{"compound": "RuCl₃* on Al/Ru-terminated RuAl(110)", "method": "rev-vdW-DF2", "remark": "some starts fell apart, so it may be short-lived", "shortest Ru–Al bond length between adsorbate and surface [Å]": 2.40, "shortest ruthenium-ruthenium bond from adsorbate to surface [Å]": 2.74, "shortest Cl–Ru bond length between adsorbate and surface [Å]": 2.40, "r_max(Ru–Cl), adsorbate-internal bonds [Å]": 2.53}